Relaxed structures from a DFT study of atomic H adsorbed on Al-terminated γ-TiAl(110) precovered with 10.2 CH3 per nm²

They can include metastable forms and reference structures, such as a clean host or a free molecule. Learned potentials proposed many of the starting structures, and made any amorphous part.

A slab (Al48C14H43Ti36), relaxed in rev-vdW-DF2 with the first 48 atoms held:
141
Lattice="12.1905 0 0 -4.0635 11.2331 0 0 0 25" pbc="T T F"
Al 0 1.404 6
Al 4.064 1.404 6
Al 8.127 1.404 6
Al 0 4.212 6
Al 4.064 4.212 6
Al 8.127 4.212 6
Al 0 7.021 6
Al 4.064 7.021 6
Al 8.127 7.021 6
Al 0 9.829 6
Al 4.064 9.829 6
Al 8.127 9.829 6
Ti 2.032 0 7.404
Ti 6.095 0 7.404
Ti 10.159 0 7.404
Ti 2.032 2.808 7.404
Ti 6.095 2.808 7.404
Ti 10.159 2.808 7.404
Ti -2.032 5.617 7.404
Ti 2.032 5.617 7.404
Ti 6.095 5.617 7.404
Ti -2.032 8.425 7.404
Ti 2.032 8.425 7.404
Ti 6.095 8.425 7.404
Al 0 1.404 8.808
Al 4.064 1.404 8.808
Al 8.127 1.404 8.808
Al 0 4.212 8.808
Al 4.064 4.212 8.808
Al 8.127 4.212 8.808
Al 0 7.021 8.808
Al 4.064 7.021 8.808
Al 8.127 7.021 8.808
Al 0 9.829 8.808
Al 4.064 9.829 8.808
Al 8.127 9.829 8.808
Ti 2.032 0 10.212
Ti 6.095 0 10.212
Ti 10.159 0 10.212
Ti 2.032 2.808 10.212
Ti 6.095 2.808 10.212
Ti 10.159 2.808 10.212
Ti -2.032 5.617 10.212
Ti 2.032 5.617 10.212
Ti 6.095 5.617 10.212
Ti -2.032 8.425 10.212
Ti 2.032 8.425 10.212
Ti 6.095 8.425 10.212
Al 0.053 1.361 11.623
Al 4.038 1.419 11.569
Al 0.03 4.217 11.591
Al 4.028 4.243 11.568
Al 0.016 7.027 11.559
Al -0.017 9.817 11.564
Al 8.128 1.424 11.739
Al 8.13 4.169 11.728
Al 4.026 7.046 11.672
Al 8.152 6.994 11.715
Al 8.161 9.812 11.679
Al 4.035 9.873 11.699
Ti 5.88 0.003 13.035
Ti 10.24 0.016 13.005
Ti 2.034 2.82 12.99
Ti 5.91 2.789 13.005
Ti 10.365 2.8 13.024
Ti -1.917 5.58 12.987
Ti 6.034 5.582 12.976
Ti 1.978 5.653 13.012
Ti -1.929 8.443 13.009
Ti 6.066 8.43 12.967
Ti 1.937 8.486 13.019
Ti -1.891 11.222 13.031
Al 3.968 4.236 14.229
Al -0.11 7.03 14.269
H 1.836 9.855 14.301
Al 7.895 6.968 14.535
Al 4.261 9.85 14.501
Al 0.162 1.445 14.572
H 6.862 0.51 14.713
H 6.953 2.289 14.664
H 9.331 3.329 14.699
Al 0.101 4.232 14.686
H 9.404 5.126 14.716
H -2.879 8.897 14.73
H -2.86 10.713 14.706
C 6.196 1.432 14.768
Al 3.885 1.493 14.788
C 10.067 4.197 14.775
C -2.181 9.794 14.801
Al -0.037 9.81 14.754
H 2.519 6.132 14.923
C 1.857 7.067 14.913
H 2.556 7.956 14.913
Al 5.05 7.071 14.998
Al 6.919 9.675 15.123
Al 6.526 4.57 15.249
Al 9.704 1.038 15.263
H 5.978 1.464 15.845
H 10.305 4.198 15.852
H -1.983 9.807 15.886
H 1.518 7.069 15.966
C 8.597 6.854 16.446
C 3.7 9.987 16.444
C 0.411 1.346 16.582
C 0.366 4.668 16.643
H 9.344 7.643 16.624
H 9.096 5.896 16.653
H 3.027 9.155 16.681
C 0.172 9.458 16.726
H 3.162 10.911 16.696
C 3.794 1.628 16.804
H 1.13 2.135 16.834
H 0.849 0.385 16.885
H 1.44 4.696 16.895
H -0.065 5.65 16.913
C 4.505 6.768 16.903
H -0.247 8.467 16.985
C 9.176 1.631 17.073
H 3.692 2.682 17.117
H 4.193 5.727 17.084
H 1.204 9.484 17.095
C 7.199 9.66 17.1
H 4.558 9.905 17.126
H 2.92 1.098 17.202
H -0.479 1.509 17.205
H 8.089 1.756 17.165
C 6.755 4.103 17.152
H 7.802 6.973 17.195
H 3.688 7.419 17.24
H 4.675 1.213 17.322
H -0.104 3.927 17.309
H -0.391 10.196 17.318
H 9.648 2.585 17.354
H 6.25 3.165 17.429
H 7.812 4.018 17.437
H 8.249 9.492 17.378
H 6.613 8.835 17.532
H 5.364 6.968 17.565
H 6.88 10.591 17.584
H 9.475 0.88 17.82
H 6.317 4.904 17.765

A slab (Al48C14H43Ti36), relaxed in rev-vdW-DF2 with the first 48 atoms held:
141
Lattice="12.1905 0 0 -4.0635 11.2331 0 0 0 25" pbc="T T F"
Al 0 1.404 6
Al 4.064 1.404 6
Al 8.127 1.404 6
Al 0 4.212 6
Al 4.064 4.212 6
Al 8.127 4.212 6
Al 0 7.021 6
Al 4.064 7.021 6
Al 8.127 7.021 6
Al 0 9.829 6
Al 4.064 9.829 6
Al 8.127 9.829 6
Ti 2.032 0 7.404
Ti 6.095 0 7.404
Ti 10.159 0 7.404
Ti 2.032 2.808 7.404
Ti 6.095 2.808 7.404
Ti 10.159 2.808 7.404
Ti -2.032 5.617 7.404
Ti 2.032 5.617 7.404
Ti 6.095 5.617 7.404
Ti -2.032 8.425 7.404
Ti 2.032 8.425 7.404
Ti 6.095 8.425 7.404
Al 0 1.404 8.808
Al 4.064 1.404 8.808
Al 8.127 1.404 8.808
Al 0 4.212 8.808
Al 4.064 4.212 8.808
Al 8.127 4.212 8.808
Al 0 7.021 8.808
Al 4.064 7.021 8.808
Al 8.127 7.021 8.808
Al 0 9.829 8.808
Al 4.064 9.829 8.808
Al 8.127 9.829 8.808
Ti 2.032 0 10.212
Ti 6.095 0 10.212
Ti 10.159 0 10.212
Ti 2.032 2.808 10.212
Ti 6.095 2.808 10.212
Ti 10.159 2.808 10.212
Ti -2.032 5.617 10.212
Ti 2.032 5.617 10.212
Ti 6.095 5.617 10.212
Ti -2.032 8.425 10.212
Ti 2.032 8.425 10.212
Ti 6.095 8.425 10.212
Al 0.043 1.363 11.623
Al 4.056 1.412 11.559
Al 0.025 4.225 11.584
Al 4.033 4.239 11.611
Al 0.024 7.026 11.561
Al -0.003 9.825 11.572
Al 8.119 1.437 11.727
Al 8.126 4.185 11.722
Al 4.023 7.038 11.661
Al 8.145 6.997 11.709
Al 8.141 9.806 11.676
Al 4.045 9.859 11.675
Ti 10.19 0.031 13.006
Ti 5.962 2.814 13.007
Ti 10.357 2.815 13.023
Ti 2.013 2.854 12.973
Ti -1.919 5.583 12.989
Ti 1.987 5.65 13.025
Ti 6.011 5.582 13.014
Ti -1.922 8.429 12.993
Ti 6.048 8.419 12.963
Ti 1.955 8.472 13.018
Ti -1.942 11.192 12.988
Ti 1.919 11.224 12.996
Al 3.924 1.422 14.257
Al -0.099 7.037 14.279
H 1.893 9.852 14.278
Al 0.108 1.43 14.54
Al 7.943 6.998 14.5
Al 4.266 9.857 14.522
Al 3.921 4.188 14.583
H 9.318 3.33 14.683
Al 0.111 4.243 14.696
H 9.394 5.128 14.71
H -2.851 8.875 14.71
Al -0.034 9.842 14.688
H -2.876 10.691 14.678
C 10.058 4.197 14.764
C -2.172 9.788 14.762
H 6.621 0.485 14.88
C 5.947 1.395 14.891
H 6.663 2.281 14.874
H 2.524 6.128 14.934
C 1.866 7.068 14.937
H 2.574 7.948 14.933
Al 5.163 7.098 15.074
Al 6.958 9.709 15.078
Al 9.645 1.044 15.257
Al 6.636 4.597 15.25
H 10.292 4.191 15.841
H -1.955 9.813 15.841
H 5.614 1.401 15.948
H 1.526 7.067 15.991
C 8.666 6.934 16.41
C 0.638 1.374 16.498
C 3.74 9.976 16.479
C 3.773 3.824 16.581
H 9.237 6.016 16.601
H 9.355 7.773 16.585
H 1.176 0.447 16.743
H 1.329 2.21 16.666
H 3.075 2.985 16.724
C 0.24 4.696 16.665
C 0.216 9.905 16.679
H 3.203 10.899 16.736
H 3.097 9.133 16.767
H -0.322 5.621 16.894
H 1.278 4.849 16.991
C 4.726 6.987 17.02
C 7.356 9.747 17.034
H 1.251 10.047 17.009
C 9.3 1.577 17.126
H 4.707 3.551 17.092
C 7.157 4.139 17.102
H 3.356 4.684 17.124
H 4.628 9.934 17.125
H -0.379 10.731 17.111
H -0.185 1.484 17.218
H 8.246 4.113 17.233
H 3.639 6.984 17.195
H 7.873 6.991 17.17
H -0.152 8.976 17.155
H 8.229 1.693 17.336
H -0.181 3.903 17.304
H 8.428 9.645 17.25
H 9.8 2.519 17.395
H 6.757 3.172 17.439
H 5.124 6.074 17.478
H 6.85 8.906 17.529
H 7.022 10.675 17.512
H 5.135 7.846 17.567
H 9.673 0.797 17.805
H 6.771 4.911 17.784

A slab (Al48C14H42Ti36), relaxed in rev-vdW-DF2 with the first 48 atoms held:
140
Lattice="12.1905 0 0 -4.0635 11.2331 0 0 0 25" pbc="T T F"
Al 0 1.404 6
Al 4.064 1.404 6
Al 8.127 1.404 6
Al 0 4.212 6
Al 4.064 4.212 6
Al 8.127 4.212 6
Al 0 7.021 6
Al 4.064 7.021 6
Al 8.127 7.021 6
Al 0 9.829 6
Al 4.064 9.829 6
Al 8.127 9.829 6
Ti 2.032 0 7.404
Ti 6.095 0 7.404
Ti 10.159 0 7.404
Ti 2.032 2.808 7.404
Ti 6.095 2.808 7.404
Ti 10.159 2.808 7.404
Ti -2.032 5.617 7.404
Ti 2.032 5.617 7.404
Ti 6.095 5.617 7.404
Ti -2.032 8.425 7.404
Ti 2.032 8.425 7.404
Ti 6.095 8.425 7.404
Al 0 1.404 8.808
Al 4.064 1.404 8.808
Al 8.127 1.404 8.808
Al 0 4.212 8.808
Al 4.064 4.212 8.808
Al 8.127 4.212 8.808
Al 0 7.021 8.808
Al 4.064 7.021 8.808
Al 8.127 7.021 8.808
Al 0 9.829 8.808
Al 4.064 9.829 8.808
Al 8.127 9.829 8.808
Ti 2.032 0 10.212
Ti 6.095 0 10.212
Ti 10.159 0 10.212
Ti 2.032 2.808 10.212
Ti 6.095 2.808 10.212
Ti 10.159 2.808 10.212
Ti -2.032 5.617 10.212
Ti 2.032 5.617 10.212
Ti 6.095 5.617 10.212
Ti -2.032 8.425 10.212
Ti 2.032 8.425 10.212
Ti 6.095 8.425 10.212
Al 0.052 1.359 11.627
Al 4.04 1.415 11.572
Al 0.031 4.217 11.594
Al 4.03 4.239 11.568
Al 0.012 7.029 11.564
Al -0.01 9.817 11.576
Al 8.127 1.427 11.738
Al 8.13 4.171 11.725
Al 4.03 7.044 11.666
Al 8.15 6.999 11.716
Al 8.16 9.815 11.682
Al 4.031 9.874 11.691
Ti 5.898 0.023 13.048
Ti 10.221 0.013 12.998
Ti 2.042 2.813 12.992
Ti 5.916 2.787 13.01
Ti 10.361 2.8 13.024
Ti -1.924 5.58 12.985
Ti 6.036 5.586 12.97
Ti 1.982 5.654 13.008
Ti -1.94 8.446 13.021
Ti 6.058 8.436 12.965
Ti 1.95 8.468 13.012
Ti -1.894 11.219 13.039
Al 3.97 4.239 14.23
Al -0.108 7.024 14.262
Al 7.895 6.987 14.535
Al 4.131 9.854 14.491
Al 0.15 1.432 14.565
H 6.97 2.257 14.665
H 9.332 3.33 14.703
Al 0.099 4.23 14.684
H 9.404 5.127 14.719
H -2.785 10.73 14.727
H 6.766 0.458 14.768
C 6.174 1.44 14.783
Al 3.889 1.501 14.797
C 10.067 4.198 14.777
H -2.802 8.91 14.768
C -2.099 9.808 14.813
Al 0.078 9.801 14.762
H 2.544 6.148 14.899
C 1.855 7.068 14.899
H 2.509 8.001 14.906
Al 5.034 7.078 14.992
Al 6.827 9.668 15.144
Al 6.533 4.572 15.245
Al 9.671 1.032 15.259
H 5.957 1.506 15.859
H 10.307 4.2 15.854
H -1.905 9.837 15.899
H 1.528 7.052 15.956
C 8.583 6.862 16.449
C 3.724 10.006 16.486
C 0.393 1.337 16.575
C 0.373 4.659 16.641
H 9.322 7.656 16.639
H 9.089 5.907 16.653
H 3.084 9.156 16.749
C 0.219 9.387 16.74
H 3.162 10.914 16.746
C 3.764 1.604 16.813
H 1.123 2.117 16.825
H 0.817 0.372 16.885
H 1.448 4.684 16.886
H -0.054 5.642 16.912
C 4.483 6.758 16.894
H -0.359 8.471 16.969
C 9.161 1.647 17.066
H 3.597 2.646 17.136
H 4.205 5.707 17.076
H 1.241 9.229 17.106
C 7.17 9.66 17.11
H 4.603 9.955 17.142
H 2.918 1.02 17.195
H -0.496 1.517 17.193
H 8.076 1.771 17.17
C 6.748 4.12 17.154
H 7.782 6.969 17.195
H 3.639 7.38 17.22
H 4.662 1.237 17.337
H 9.636 2.605 17.33
H -0.096 3.918 17.308
H 8.231 9.501 17.349
H 6.226 3.193 17.436
H 7.802 4.019 17.445
H -0.214 10.195 17.35
H 5.326 6.992 17.565
H 6.606 8.831 17.565
H 6.861 10.59 17.604
H 9.471 0.906 17.818
H 6.322 4.934 17.757
